Relaxed structures from a DFT study of the reaction O-H* + O-Ti(NMe2)3* → (O)2Ti(NMe2)2* + HNMe2 (later ligand exchange; following O-H* + Ti(NMe2)4 → O-Ti(NMe2)3* + HNMe2; the grafted Ti is bonded to one O and one OH of the surface) on hydroxylated hexagonal La2O3(0001), with 10.0 OH per nm²

They can include metastable forms and reference structures, such as a clean host or a free molecule. Learned potentials proposed many of the starting structures, and made any amorphous part.

A slab (C4H22La36N2O60Ti), relaxed in r2SCAN+rVV10 with the first 45 atoms held:
125
Lattice="11.7859 0 0 -5.893 10.2069 0 0 0 30" pbc="T T F"
O 1.963 1.134 6
O 5.892 1.134 6
O 9.82 1.134 6
O -0.001 4.536 6
O 3.927 4.536 6
O 7.856 4.536 6
O -1.966 7.938 6
O 1.963 7.938 6
O 5.892 7.938 6
La -0.001 2.267 6.603
La 3.928 2.267 6.603
La 7.856 2.267 6.603
La -1.965 5.67 6.603
La 1.963 5.67 6.603
La 5.892 5.67 6.603
La -3.93 9.072 6.603
La -0.001 9.072 6.603
La 3.928 9.072 6.603
O 3.926 0 8.106
O 7.855 0 8.106
O 11.784 0 8.106
O 1.962 3.402 8.106
O 5.891 3.402 8.106
O 9.82 3.402 8.106
O -0.002 6.805 8.106
O 3.926 6.805 8.106
O 7.855 6.805 8.106
La 1.96 1.131 9.585
La 5.888 1.131 9.585
La 9.817 1.131 9.585
La -0.005 4.533 9.585
La 3.924 4.533 9.585
La 7.853 4.533 9.585
La -1.969 7.936 9.585
La 1.96 7.936 9.585
La 5.888 7.936 9.585
O -0.004 2.265 10.241
O 3.924 2.265 10.241
O 7.853 2.265 10.241
O -1.968 5.668 10.241
O 1.96 5.668 10.241
O 5.889 5.668 10.241
O -3.933 9.07 10.241
O -0.004 9.07 10.241
O 3.924 9.07 10.241
O 5.887 1.045 12.029
O 1.888 1.163 12.043
O 9.89 1.169 12.048
O 5.887 7.924 11.963
O 3.977 4.579 12.091
O 7.794 4.58 12.082
O -1.928 7.89 12.115
O 1.934 7.9 12.127
O -0.008 4.561 12.261
La -0.003 9.059 12.647
La 3.902 2.227 12.666
La 7.868 2.231 12.672
La 5.891 5.774 12.736
La -0.003 2.245 12.813
La -2.06 5.644 12.76
La 2.041 5.639 12.753
La -3.978 9.085 12.756
La 3.99 9.1 12.754
O 5.873 2.841 14.146
O 5.952 9.845 14.213
O 2.503 3.225 14.312
O 9.215 3.252 14.336
O -4.035 7.178 14.316
O 4.021 7.252 14.337
O 3.665 0.209 14.411
O 8.115 0.241 14.417
H 5.879 3.682 14.67
O 0.008 8.67 14.997
O 1.695 5.834 15.137
O -1.687 5.861 15.142
O -0.048 2.35 15.348
O 5.865 5.217 15.26
La 5.882 0.807 15.619
La 2.014 1.368 15.766
La 9.668 1.415 15.845
La 3.683 4.649 15.847
La 8.069 4.7 15.832
La 5.901 7.828 15.753
La 2.07 8.008 15.905
La -2.019 8.014 15.965
La -0.011 4.634 16.179
O 4.245 2.356 16.641
O 7.447 2.428 16.671
O -4.173 9.394 16.81
O 4.261 9.423 16.795
O 3.832 6.622 17.285
O 7.943 6.629 17.312
O 0.001 6.895 17.267
O -1.894 3.592 17.384
O 1.853 3.559 17.379
O 1.472 9.827 17.523
H 4.29 2.138 17.578
H 7.295 2.219 17.602
O -1.293 9.819 17.589
H -3.966 9.22 17.733
H 3.928 9.276 17.686
H 3.805 6.654 18.244
H 0.043 7.197 18.192
H 2.125 3.461 18.295
H 9.562 3.516 18.283
H -3.831 6.636 18.273
Ti 0.115 9.78 18.656
N 6.052 1.336 19.535
H 3.972 1.555 19.625
H 4.871 3.093 19.627
H 8.141 1.389 19.686
H 7.365 2.989 19.732
H 2.251 8.106 19.908
N 0.162 8.23 19.872
C 7.262 1.932 20.047
C 4.881 2.046 19.986
H -1.919 8.122 20.078
H 1.43 6.555 20.162
H -1.088 6.571 20.295
C 1.379 7.638 20.375
C -1.015 7.656 20.483
H 7.301 1.934 21.148
H 4.812 2.094 21.085
H 1.482 7.757 21.465
H -1.029 7.795 21.576

A slab (C4H22La36N2O60Ti), relaxed in r2SCAN+rVV10 with the first 45 atoms held:
125
Lattice="11.7859 0 0 -5.893 10.2069 0 0 0 30" pbc="T T F"
O 1.963 1.134 6
O 5.892 1.134 6
O 9.82 1.134 6
O -0.001 4.536 6
O 3.927 4.536 6
O 7.856 4.536 6
O -1.966 7.938 6
O 1.963 7.938 6
O 5.892 7.938 6
La -0.001 2.267 6.603
La 3.928 2.267 6.603
La 7.856 2.267 6.603
La -1.965 5.67 6.603
La 1.963 5.67 6.603
La 5.892 5.67 6.603
La -3.93 9.072 6.603
La -0.001 9.072 6.603
La 3.928 9.072 6.603
O 3.926 0 8.106
O 7.855 0 8.106
O 11.784 0 8.106
O 1.962 3.402 8.106
O 5.891 3.402 8.106
O 9.82 3.402 8.106
O -0.002 6.805 8.106
O 3.926 6.805 8.106
O 7.855 6.805 8.106
La 1.96 1.131 9.585
La 5.888 1.131 9.585
La 9.817 1.131 9.585
La -0.005 4.533 9.585
La 3.924 4.533 9.585
La 7.853 4.533 9.585
La -1.969 7.936 9.585
La 1.96 7.936 9.585
La 5.888 7.936 9.585
O -0.004 2.265 10.241
O 3.924 2.265 10.241
O 7.853 2.265 10.241
O -1.968 5.668 10.241
O 1.96 5.668 10.241
O 5.889 5.668 10.241
O -3.933 9.07 10.241
O -0.004 9.07 10.241
O 3.924 9.07 10.241
O 5.882 1.034 12.007
O 1.902 1.181 12.033
O 9.876 1.192 12.033
O 5.897 7.948 11.956
O 3.987 4.567 12.098
O 7.782 4.566 12.094
O -1.94 7.875 12.145
O -0.003 4.57 12.241
O 1.935 7.88 12.151
La 3.926 2.213 12.683
La 7.839 2.209 12.677
La 5.884 5.8 12.744
La -3.988 9.112 12.746
La -0.004 9.054 12.66
La 3.994 9.12 12.728
La -0.002 2.245 12.795
La -2.063 5.616 12.757
La 2.05 5.618 12.77
O 5.917 10.029 14.194
O 5.883 2.709 14.253
O 2.566 3.203 14.335
O 9.155 3.198 14.348
O -4.076 7.222 14.318
O 4.087 7.245 14.262
O 3.585 0.141 14.428
O 8.179 0.133 14.409
H 5.879 3.602 14.681
O -0.018 8.625 14.977
O 5.879 5.152 15.235
O -1.736 5.78 15.156
O 1.72 5.817 15.19
O -0.035 2.506 15.333
La 1.95 1.361 15.728
La 5.882 0.708 15.809
La 9.768 1.384 15.763
La 5.874 7.755 15.805
La -2.136 7.983 15.822
La 2.171 8.04 15.78
La 3.704 4.59 15.904
La 8.053 4.59 15.884
La -0.014 4.732 16.303
O 4.203 2.244 16.771
O 7.522 2.297 16.764
O 4.254 9.405 16.79
O -4.214 9.41 16.854
O 4.003 6.589 17.182
O 7.873 6.622 17.259
O 1.853 3.543 17.411
O -1.885 3.569 17.417
O -0.183 7.035 17.413
O 1.285 9.639 17.425
O -1.337 9.578 17.57
H 7.612 2.03 17.686
H 4.102 2.206 17.727
H -4.166 9.055 17.747
H 3.967 9.201 17.688
H 3.448 6.911 17.933
H 7.947 6.639 18.217
H -2.003 9.925 18.167
H 9.654 3.456 18.338
H 2.045 3.495 18.351
Ti 0.3 8.443 18.401
N 2.07 7.58 19.049
H 1.289 5.639 19.156
H 2.921 9.467 19.402
C 1.896 6.324 19.754
C 2.856 8.48 19.874
H 2.862 5.829 19.958
H 3.881 8.105 20.04
H -1.627 6.935 20.089
N -0.536 8.718 20.158
H -2.635 8.394 20.251
H 6.183 0.417 20.408
H 4.406 0.388 20.465
C -1.672 7.926 20.55
H 1.391 6.458 20.727
C -0.569 10.032 20.739
H 2.408 8.629 20.873
H -1.725 7.786 21.641
H -0.544 10.003 21.84

A slab (C4H22La36N2O60Ti), relaxed in r2SCAN+rVV10 with the first 45 atoms held:
125
Lattice="11.7859 0 0 -5.893 10.2069 0 0 0 30" pbc="T T F"
O 1.963 1.134 6
O 5.892 1.134 6
O 9.82 1.134 6
O -0.001 4.536 6
O 3.927 4.536 6
O 7.856 4.536 6
O -1.966 7.938 6
O 1.963 7.938 6
O 5.892 7.938 6
La -0.001 2.267 6.603
La 3.928 2.267 6.603
La 7.856 2.267 6.603
La -1.965 5.67 6.603
La 1.963 5.67 6.603
La 5.892 5.67 6.603
La -3.93 9.072 6.603
La -0.001 9.072 6.603
La 3.928 9.072 6.603
O 3.926 0 8.106
O 7.855 0 8.106
O 11.784 0 8.106
O 1.962 3.402 8.106
O 5.891 3.402 8.106
O 9.82 3.402 8.106
O -0.002 6.805 8.106
O 3.926 6.805 8.106
O 7.855 6.805 8.106
La 1.96 1.131 9.585
La 5.888 1.131 9.585
La 9.817 1.131 9.585
La -0.005 4.533 9.585
La 3.924 4.533 9.585
La 7.853 4.533 9.585
La -1.969 7.936 9.585
La 1.96 7.936 9.585
La 5.888 7.936 9.585
O -0.004 2.265 10.241
O 3.924 2.265 10.241
O 7.853 2.265 10.241
O -1.968 5.668 10.241
O 1.96 5.668 10.241
O 5.889 5.668 10.241
O -3.933 9.07 10.241
O -0.004 9.07 10.241
O 3.924 9.07 10.241
O 5.882 1.033 12.007
O 1.902 1.181 12.033
O 9.876 1.191 12.032
O 5.898 7.949 11.957
O 3.987 4.567 12.099
O 7.782 4.566 12.094
O -1.94 7.876 12.147
O -0.005 4.571 12.242
O 1.935 7.88 12.151
La 3.926 2.213 12.683
La 7.839 2.209 12.677
La 5.884 5.801 12.744
La -3.988 9.112 12.745
La -0.003 9.053 12.66
La 3.994 9.12 12.728
La -0.002 2.244 12.795
La -2.063 5.615 12.756
La 2.05 5.618 12.769
O 5.913 10.034 14.192
O 5.885 2.708 14.253
O 2.568 3.203 14.336
O 9.157 3.197 14.346
O -4.076 7.224 14.318
O 4.087 7.244 14.264
O 3.586 0.143 14.429
O 8.182 0.129 14.409
H 5.881 3.601 14.681
O -0.018 8.624 14.978
O 5.88 5.152 15.237
O -1.738 5.778 15.161
O 1.719 5.818 15.19
O -0.033 2.507 15.334
La 1.951 1.363 15.729
La 5.88 0.708 15.809
La 9.772 1.38 15.759
La 5.875 7.75 15.808
La -2.136 7.982 15.822
La 2.171 8.041 15.779
La 3.704 4.591 15.903
La 8.055 4.586 15.885
La -0.014 4.733 16.305
O 4.206 2.247 16.772
O 7.525 2.293 16.762
O 4.254 9.404 16.792
O -4.216 9.409 16.853
O 4.002 6.588 17.185
O 7.872 6.62 17.258
O 1.854 3.543 17.412
O -1.884 3.567 17.419
O -0.183 7.036 17.414
O 1.283 9.639 17.427
O -1.338 9.58 17.569
H 7.617 2.022 17.682
H 4.105 2.207 17.728
H -4.168 9.06 17.747
H 3.969 9.2 17.69
H 3.445 6.91 17.934
H 7.949 6.636 18.217
H -2.003 9.925 18.169
H 9.655 3.45 18.34
H 2.051 3.497 18.351
Ti 0.299 8.444 18.402
N 2.067 7.579 19.052
H 1.283 5.639 19.163
H 2.923 9.464 19.399
C 1.893 6.324 19.758
C 2.856 8.479 19.873
H 2.859 5.828 19.96
H 3.88 8.102 20.039
H -1.546 6.892 20.143
N -0.539 8.725 20.158
H 6.091 0.467 20.35
H -2.619 8.306 20.281
H 4.318 0.355 20.427
C -1.632 7.891 20.581
H 1.393 6.46 20.733
C -0.628 10.05 20.706
H 2.408 8.632 20.872
H -1.667 7.775 21.676
H -0.592 10.051 21.807

A slab (C4H22La36N2O60Ti), relaxed in r2SCAN+rVV10 with the first 45 atoms held:
125
Lattice="11.7859 0 0 -5.893 10.2069 0 0 0 30" pbc="T T F"
O 1.963 1.134 6
O 5.892 1.134 6
O 9.82 1.134 6
O -0.001 4.536 6
O 3.927 4.536 6
O 7.856 4.536 6
O -1.966 7.938 6
O 1.963 7.938 6
O 5.892 7.938 6
La -0.001 2.267 6.603
La 3.928 2.267 6.603
La 7.856 2.267 6.603
La -1.965 5.67 6.603
La 1.963 5.67 6.603
La 5.892 5.67 6.603
La -3.93 9.072 6.603
La -0.001 9.072 6.603
La 3.928 9.072 6.603
O 3.926 0 8.106
O 7.855 0 8.106
O 11.784 0 8.106
O 1.962 3.402 8.106
O 5.891 3.402 8.106
O 9.82 3.402 8.106
O -0.002 6.805 8.106
O 3.926 6.805 8.106
O 7.855 6.805 8.106
La 1.96 1.131 9.585
La 5.888 1.131 9.585
La 9.817 1.131 9.585
La -0.005 4.533 9.585
La 3.924 4.533 9.585
La 7.853 4.533 9.585
La -1.969 7.936 9.585
La 1.96 7.936 9.585
La 5.888 7.936 9.585
O -0.004 2.265 10.241
O 3.924 2.265 10.241
O 7.853 2.265 10.241
O -1.968 5.668 10.241
O 1.96 5.668 10.241
O 5.889 5.668 10.241
O -3.933 9.07 10.241
O -0.004 9.07 10.241
O 3.924 9.07 10.241
O 5.888 1.045 12.027
O 1.888 1.166 12.045
O 9.888 1.168 12.045
O 5.888 7.925 11.964
O 3.981 4.58 12.088
O 7.795 4.582 12.087
O -1.934 7.894 12.12
O 1.928 7.895 12.124
O -0.005 4.56 12.258
La -0.003 9.06 12.648
La 3.906 2.228 12.669
La 7.869 2.229 12.67
La 5.889 5.776 12.734
La -0.004 2.242 12.814
La -2.053 5.641 12.756
La 2.043 5.639 12.755
La -3.988 9.092 12.757
La 3.983 9.096 12.757
O 5.886 2.836 14.15
O 5.901 9.853 14.208
O 2.528 3.236 14.322
O 9.237 3.239 14.326
O -4.032 7.217 14.331
O 4.021 7.232 14.337
O 3.662 0.224 14.416
O 8.117 0.226 14.417
H 5.886 3.679 14.669
O -0.003 8.672 14.996
O -1.697 5.849 15.136
O 1.689 5.845 15.136
O -0.014 2.355 15.347
O 5.882 5.216 15.255
La 5.886 0.806 15.629
La 2.05 1.392 15.798
La 9.708 1.4 15.813
La 3.693 4.672 15.841
La 8.077 4.681 15.836
La 5.891 7.829 15.758
La -2.047 8.012 15.936
La 2.05 8.013 15.923
La -0.006 4.641 16.18
O 4.278 2.387 16.657
O 7.481 2.401 16.661
O -4.213 9.408 16.806
O 4.222 9.412 16.802
O 3.832 6.625 17.296
O 7.941 6.624 17.298
O -0.008 6.895 17.261
O -1.883 3.579 17.381
O 1.865 3.574 17.381
H 4.355 2.178 17.595
H 7.385 2.194 17.598
O -1.373 9.815 17.567
O 1.395 9.819 17.552
H -3.936 9.263 17.717
H 3.934 9.261 17.708
H -0.001 7.194 18.188
H 2.16 3.486 18.291
H 9.599 3.499 18.288
H -3.825 6.654 18.258
H 3.804 6.651 18.256
Ti 0.017 9.765 18.659
N 5.916 1.308 19.56
H 8.003 1.439 19.67
H 3.831 1.465 19.664
H 4.686 3.027 19.713
H 7.168 3.011 19.726
N 0.03 8.205 19.868
C 4.728 1.97 20.038
C 7.111 1.952 20.045
H -2.055 8.104 20.023
H 2.118 8.081 19.958
H -1.236 6.548 20.245
H 1.29 6.532 20.199
C -1.163 7.631 20.445
C 1.234 7.616 20.406
H 4.663 1.982 21.138
H 7.173 1.958 21.146
H 1.309 7.74 21.497
H -1.203 7.761 21.538

A slab (C4H22La36N2O60Ti), relaxed in r2SCAN+rVV10 with the first 45 atoms held:
125
Lattice="11.7859 0 0 -5.893 10.2069 0 0 0 30" pbc="T T F"
O 1.963 1.134 6
O 5.892 1.134 6
O 9.82 1.134 6
O -0.001 4.536 6
O 3.927 4.536 6
O 7.856 4.536 6
O -1.966 7.938 6
O 1.963 7.938 6
O 5.892 7.938 6
La -0.001 2.267 6.603
La 3.928 2.267 6.603
La 7.856 2.267 6.603
La -1.965 5.67 6.603
La 1.963 5.67 6.603
La 5.892 5.67 6.603
La -3.93 9.072 6.603
La -0.001 9.072 6.603
La 3.928 9.072 6.603
O 3.926 0 8.106
O 7.855 0 8.106
O 11.784 0 8.106
O 1.962 3.402 8.106
O 5.891 3.402 8.106
O 9.82 3.402 8.106
O -0.002 6.805 8.106
O 3.926 6.805 8.106
O 7.855 6.805 8.106
La 1.96 1.131 9.585
La 5.888 1.131 9.585
La 9.817 1.131 9.585
La -0.005 4.533 9.585
La 3.924 4.533 9.585
La 7.853 4.533 9.585
La -1.969 7.936 9.585
La 1.96 7.936 9.585
La 5.888 7.936 9.585
O -0.004 2.265 10.241
O 3.924 2.265 10.241
O 7.853 2.265 10.241
O -1.968 5.668 10.241
O 1.96 5.668 10.241
O 5.889 5.668 10.241
O -3.933 9.07 10.241
O -0.004 9.07 10.241
O 3.924 9.07 10.241
O 5.888 1.045 12.028
O 1.888 1.167 12.045
O 9.889 1.166 12.046
O 5.889 7.923 11.963
O 3.982 4.581 12.086
O 7.797 4.581 12.087
O -1.936 7.896 12.122
O 1.926 7.894 12.12
O -0.004 4.56 12.259
La -0.004 9.06 12.647
La 3.906 2.229 12.67
La 7.871 2.228 12.67
La 5.888 5.774 12.734
La -0.004 2.243 12.814
La -2.052 5.641 12.755
La 2.045 5.642 12.756
La -3.991 9.095 12.756
La 3.98 9.092 12.756
O 5.89 2.84 14.148
O 5.879 9.844 14.209
O 2.534 3.24 14.324
O 9.246 3.236 14.325
O -4.03 7.227 14.333
O 4.023 7.213 14.329
O 3.659 0.228 14.416
O 8.112 0.226 14.417
H 5.889 3.683 14.669
O -0.008 8.672 14.995
O -1.698 5.845 15.136
O 1.685 5.85 15.136
O 0.001 2.35 15.347
O 5.892 5.217 15.256
La 5.889 0.806 15.626
La 2.067 1.399 15.814
La 9.721 1.393 15.803
La 3.697 4.682 15.835
La 8.082 4.674 15.841
La 5.886 7.83 15.754
La -2.058 8.011 15.924
La 2.035 8.012 15.938
La -0.004 4.638 16.177
O 4.293 2.401 16.658
O 7.494 2.39 16.659
O -4.232 9.412 16.803
O 4.203 9.405 16.803
O 3.828 6.624 17.302
O 7.945 6.625 17.296
O -0.005 6.896 17.259
O -1.875 3.574 17.381
O 1.872 3.578 17.379
H 4.391 2.197 17.595
H 7.41 2.179 17.596
O -1.408 9.82 17.553
O 1.359 9.818 17.561
H 3.944 9.246 17.716
H -3.934 9.268 17.707
H -0.012 7.195 18.187
H 2.176 3.5 18.287
H 9.614 3.494 18.291
H 3.808 6.641 18.262
H -3.817 6.658 18.256
Ti -0.029 9.768 18.657
N 5.859 1.312 19.557
H 3.772 1.458 19.656
H 7.945 1.454 19.671
H 4.62 3.023 19.723
H 7.1 3.022 19.716
N -0.035 8.209 19.865
C 4.665 1.962 20.039
C 7.05 1.965 20.041
H -2.122 8.089 19.971
H 2.052 8.107 20.008
H -1.295 6.538 20.203
H 1.233 6.55 20.23
C -1.236 7.621 20.411
C 1.162 7.633 20.434
H 4.597 1.965 21.139
H 7.109 1.977 21.142
H -1.302 7.744 21.503
H 1.208 7.759 21.527
